{"formula": "(0001)-oriented wurtzite Al0.67Sc0.33N between shorted (110)-oriented molybdenum electrodes", "case": "8 cation planes thick, ordered alloy with zigzag chains of the rarer cation, bcc Mo strained to fit the film, abrupt single-domain model, with 1/3 N added for each outermost cation at its top interface, polarized toward the top interface", "xc": "r²SCAN+rVV10", "remark": "not checked against measurements", "shift of the top interface's electron barrier from the stoichiometric interface's [eV]": 0.15}
{"formula": "baddeleyite (zirconia)", "case": "Sc_Zr-Nb_Zr, charge -1, spin 1/2, about C1 symmetry, nucleus: Zr with 7 O at 2.06 to 2.27 Å, 3.32 Å from the atom with the most spin", "xc": "r²SCAN on HSE06 geometries", "net spin on the atom (in its Voronoi cell) [electrons]": 0.000}
{"formula": "θ-alumina", "case": "H_i-Mg_Al, charge +1, spin 1/2, on the Al site with 6 O at a mean 1.93 Å, about C1 symmetry, nucleus: O with 2 Al at 1.73 Å and 1 Mg at 1.94 Å, 2.82 Å from the atom with the most spin", "xc": "DD-PBE0 on HSE06 geometries", "remark": "HSE06, which gave the structure, may spread the hole too far", "isotropic ¹⁷O hyperfine coupling a [MHz]": -5.03, "axial ¹⁷O hyperfine coupling b (A∥ = a + 2b) [MHz]": -4.18, "quadrupole coupling eQVzz/h of ¹⁷O [MHz]": 3.33, "net spin on the atom (in its Voronoi cell) [electrons]": 0.021}
{"formula": "polar orthorhombic hafnium oxide", "sg": "Pca21", "case": "Y_Hf, charge 0, spin 1/2, about C1 symmetry, nucleus: O with 2 Hf at 2.02 to 2.13 Å and 1 Y at 2.43 Å, 2.34 Å from the atom with the most spin", "xc": "DD-PBE0 on HSE06 geometries", "remark": "a lower, rearranged state exists; the defect's images may have set the spin's place; the electron may be partly the host's own", "isotropic ¹⁷O hyperfine coupling a [MHz]": -38.4, "axial ¹⁷O hyperfine coupling b (A∥ = a + 2b) [MHz]": -59.1, "quadrupole coupling eQVzz/h of ¹⁷O [MHz]": -6.08, "net spin on the atom (in its Voronoi cell) [electrons]": 0.368}
{"formula": "a-SiO2 with F at an areal density of 4.1 × 10¹⁴ cm⁻²", "case": "etch step (*O)SiF3 + HCl(g) → *OH + SiClF3(g) (HCl breaking the last Si-O back bond; once the site has reacted with 2 HF), at the Si that starts bonded to F at 1.56, F at 1.57, F at 1.57 and O at 1.60 Å, whose 1.60 Å bond breaks, 1.45 nm² cell", "xc": "r²SCAN+rVV10", "remark": "one edge is a state of the slab's back; one patch of a glass that a learned potential made; one site of one small amorphous model; the surface is metastable, as it has a lower form", "lowest unoccupied level of the slab (after the step, with any gaseous product gone, relative to vacuum) [eV]": -1.99}
{"formula": "bare (110)-oriented Mo", "case": "band of the umbrella of CH3 bonded to Si (one mode per cell) at the reacting site after the step SiMe3(NMe2) → SiMe3* + NMe2*, 1.1 nm² cell", "xc": "r²SCAN+rVV10", "remark": "not checked against measurements; the product may have lower forms", "infrared intensity (per cell, field normal to the surface) [km/mol]": 1.4}
{"formula": "rutile GeO2", "sg": "P42/mnm", "case": "Si on Ge's site next to a vacancy of O, charge +2, C2v symmetry", "xc": "HSE06 at r²SCAN's lattice", "bond length Si-O (the shortest at the defect) [Å]": 1.658}
{"formula": "Cl on Se's site beside a vacancy of Se across the layer in free-standing monolayer 2H-MoSe2", "xc": "dielectric-dependent range-separated hybrid r²SCAN", "remark": "such values missed their lab check", "transition level above valence band (+1/0) [eV]": 0.86, "transition level below conduction band (+1/0) [eV]": 1.57, "transition level relative to the vacuum level (+1/0) [eV]": -5.12, "transition level above valence band (0/-1) [eV]": 1.84, "transition level below conduction band (0/-1) [eV]": 0.60, "transition level relative to the vacuum level (0/-1) [eV]": -4.15}
{"formula": "HZO", "sg": "Pc", "case": "Ti_Hf-Al_Zr, polar orthorhombic phase, Hf and Zr in alternate (001) planes, charge 0, spin 1/2, about C1 symmetry, nucleus: Ti with 7 O at 1.89 to 2.60 Å, part of the defect, 3.21 Å from the atom with the most spin", "xc": "HSE", "remark": "not checked against measurements; a lower, rearranged state exists", "quadrupole coupling eQVzz/h of ⁴⁷Ti [MHz]": 42.0, "field-gradient asymmetry η": 0.77}
{"formula": "non-crystalline In2O3", "case": "In atom (bonded to 6 O at 2.06 to 2.47 Å), defect-free, quenched sample 5", "xc": "r²SCAN", "remark": "such values missed their lab check, which had only other elements; a learned potential made the glass", "quadrupole coupling C_Q of ¹¹⁵In [MHz]": 271, "field-gradient asymmetry η": 0.35}
{"formula": "glassy Zn2SiO4", "case": "reaction Si-O + NH3 → Si-NH2 + H-O of one molecule with one Si-O bond, mean over 3 typical bonds", "xc": "r²SCAN+rVV10", "remark": "this method missed its lab check on reaction energies; a learned potential made the glass; the search is unsure in glasses with a metal; at some sites the attacked bond doesn't fully break", "reaction energy (from the free gas and the empty glass, negative if favourable) [eV]": 1.28}
{"formula": "SiH2CH3 adsorbate on CoSi2(111) (Si termination) precovered with diisopropyl-diazabutadiene at 0.7 nm⁻²", "case": "1.49 nm² cell, iPr-dad: 1,4-diisopropyl-1,4-diazabutadiene", "xc": "rev-vdW-DF2", "remark": "this method missed its lab check on clean surfaces; the clean surface's cell may differ in width", "change in adsorption energy from the clean surface (positive if weaker) [eV]": -0.07}
{"formula": "adsorbed CH2OH on the rhodium (111) surface already bearing 1.9 methylcyclopentadienyl groups per square nanometer", "case": "1.57 nm² cell", "xc": "RPBE//rev-vdW-DF2", "remark": "the same calculation in rev-vdW-DF2 missed its lab check on clean surfaces", "formation energy (against CH4(g), H2O(g) and H2(g)) [eV]": 1.96}
{"formula": "Ti-substituted ZnO (P63mc, Zn-site dopant fraction 6.25%, dopant concentration 2.6×10²¹ cm⁻³)", "case": "periodic array of neutral dopants, at the undoped r2SCAN lattice, site symmetry m, no spin-orbit coupling", "xc": "r²SCAN", "remark": "not checked against measurements; another form is close in energy, and other methods may prefer it", "band velocity relative to the undoped band's (corrected for the array's band folding, at the Fermi surface)": 0.94, "spectral weight kept by the unfolded band (at the Fermi surface) [%]": 88, "share of the band on Ti (at the Fermi surface) [%]": 8.9, "share of the band on the replaced atom before doping (at the Fermi surface) [%]": 2.6}
{"formula": "the aqueous equilibrium [Cd(C3H2O4)(H2O)6] ⇌ [Cd(C3H2O4)(OH)(H2O)4]⁻ + H2O + H⁺", "case": "ligand, in any protonation state: malonate", "xc": "PBE0-D3(BJ)/SMD//B3LYP-D4 with 12 explicit outer waters", "remark": "the same calculation in ωB97M-V/SMD missed its lab check; the method's mean absolute error on like measurements is 2.2 log units", "pKa at 25 °C": 5.8}
{"formula": "Au", "sg": "Fm-3m", "case": "Mo on Au's site at the 1/2⟨110⟩ 60° dislocation, Burgers vector 1/2⟨110⟩, line along ⟨110⟩, glide plane (111), one defect per 8.7 Å of line", "xc": "GGA-PBEsol", "distance from Mo to its nearest atom (at the core) [Å]": 2.75, "Löwdin charge of Mo (at the core) [e]": -0.17, "distance of its best site from the core's centre [Å]": 1.3, "excess Voronoi volume of its best site in the clean core [%]": -0.9}